* Ga4C [P-43m], at 6 GPa: LDA calculated E_g 0.00 eV